Q: What does PBEsol (partly with r²SCAN force constants) + T-matrix give for an interstitial boron atom in diamond (carbon) (uncharged, spin magnetic moment 1 μB) (remark: not checked against measurements; leaves out scattering by the defect's spin or reorientation; from a small supercell, whose images affect the defect strongly)?
A: The first (lowest) phonon-scattering resonance frequency, from phase shifts, whether sharp or broad is 8.8 THz.

Task: estimate the r2SCAN result for a pair made of a sulfur dopant on an oxygen site and an interstitial hydrogen atom in beta-gallium sesquioxide (space group C2/m) (3-coordinate O site, mean O–Ga bond length 1.91 Å, spin-only moments 0 μB (charge +3) and 1 μB (charge +2)) (remark: one charge is never the lowest (negative U); the pair isn't bound at some charges; one vibration describes it poorly; from an extrapolated curve; such barriers missed their lab check, and real ones can be far lower).
Answer: classical electron-capture energy barrier from the crossing of the configuration-coordinate curves, initial charge +3 0.01 eV and Marcus barrier for electron capture in charge state +3 0.00 eV

Task: estimate the LAK on r²SCAN geometries result for an O atom (bonded to 1 In, 1 Ga and 1 Zn; 1.79 Å from the defect) at interstitial H (charge +1; as a hydroxyl; nearest metals Ga at 2.5 Å, In at 2.6 Å, In at 2.6 Å, In at 2.9 Å and In at 3.1 Å) in amorphous In-Ga-Zn-O (In:Ga:Zn = 5:1:3) (remark: such values missed their lab check; a learned potential made the glass).
Answer: ¹⁷O NMR quadrupolar coupling parameter C_Q -3.81 MHz

Q: What does ωB97X-D3(BJ) give for the gas-phase conversion of In(CH3)F2 to InF3 via protonolysis by HF with release of CH4?
A: The r(In–C) of the reacting bond in the first reactant is 2.11 Å, the Mayer bond index for the In-C bond that reacts in the first reactant is 1.10, the Hirshfeld atomic charge on indium in reactant 1 is 0.81 e, the bond distance d(H–F) (reactant 2, reacting bond) is 0.93 Å and the Mayer bond order in reactant 2 of the H–F bond involved in the reaction is 0.97.